Computed values

crystal  space group  case  method  remark  result
antipolar Pbca phase of ZrO2 with 6.25% Ti substitution on the cation sublattice  -  epitaxial constraint: polar phase (001), biaxial strain +2%, orientation of lowest energy for this phase, 1 SQS, Zr30Ti2O64  HSE06 on r2SCAN+rVV10 geometries  not checked against measurements  calculated band gap (counting any defect levels) 4.60 eV
gas-phase dissociative electron attachment e⁻ + Ru(allyl)2(CO) → Ru(allyl)2⁻ + CO  -  -  PBE0-D3(BJ)//ωB97X-D3(BJ)  not checked against measurements  thermochemical onset at 0 K 0.95 eV
polar o-Hf0.5Zr0.5O2 co-doped with cation-site Al (3.12%) and anion-site F (1.56%)  -  cell and ions relaxed to zero stress, single Zr16Hf15AlO63F SQS cell  GGA-PBEsol  -  direction-averaged clamped-strain static permittivity 24.1; clamped static relative permittivity along a (long axis) 20.7; ε_b at fixed strain (static) 26.3; κ along the polar axis c (static, fixed strain) 25.1
gaseous Mo(iPrCp)H⁻  -  sextet, anion of: hydrido(isopropylcyclopentadienyl)molybdenum  ωB97M-V//ωB97X-D3(BJ)  a ground state's spin is unsure  electronic spin-splitting energy, E(S = 1/2) − E(S = 5/2) 0.14 eV; change in electronic energy from sextet to quartet 0.38 eV
4H-SiC  P63mc, No. 186  B_C–F_C center, 4H stacking, Q = +2 e, at C positions with 4-fold (1.89 Å) and 4-fold (1.88–1.90 Å) Si coordination  r²SCAN  such values missed their lab check; the frozen core may make Si's shifts 10 to 20% too large  initial-state shift in Si 2p core-electron binding energy (ΔCEBE) from its perfect-crystal value, for a single atom 1.4 Å from the defect center 0.80 eV; mean Si 2p BE shift vs. defect-free bulk in the initial-state approximation (2 atoms 2.6 Å from the defect centre, lower-valued of 2 groups at this distance) 0.07 eV; mean Si 2p BE shift vs. defect-free bulk in the initial-state approximation (2 atoms 2.6 Å from the defect centre, higher-valued of 2 groups at this distance) 1.75 eV; initial-state shift in Si 2p core-electron binding energy (ΔCEBE) from its perfect-crystal value, for a single atom 3.3 Å from the defect center 1.76 eV; initial-state shift in Si 2p core-electron binding energy (ΔCEBE) from its perfect-crystal value, for a single atom 3.4 Å from the defect center 0.22 eV
2H-MoS2  P63/mmc, No. 194  B_Mo center  r2SCAN+rVV10  this charge state isn't settled  Bader charge of the B atom in charge state -1 1.61 e
the reaction Si3H8* + Cl* → SiH3SiH2SiH2* + HCl* on Mo/Si-terminated tetragonal MoSi2(110)  -  -  optB88-vdW//rev-vdW-DF2  not checked against measurements; an adsorbate has partly split; a bond is so stretched that an adsorbate may be little more than its pieces  energy change of the surface reaction, each species adsorbed on its own 1.14 eV
P in place of one Si atom 4.9 Å below the Ni/Si-terminated NiSi(111) surface  -  axes b < a < c  RPBE on rescaled rev-vdW-DF2 geometries  the same calculation in rev-vdW-DF2 missed its lab check on pure metals  ΔE_sub (P from PH3(g) − 3/2 H2(g), Si to Si(s)) 0.33 eV